DFT results

crystal; space group; system; method; calculated minimum direct band gap [eV]
F2NbO8TaZr2; P2, No. 3; -; DD-RSH-CAM; 6.316
GeO4Ti; Cmmm, No. 65; +0.75% uniaxial strain along [001]; GGA-PBEsol; 1.183
Hg3S2Se; P31m, No. 157; on the lattice of Cd3S2Se; HSE06 hybrid DFT; 0.285
Al6AsP3Sb2; P3m1, No. 156; +1% uniaxial strain along [0001]; WC; 0.148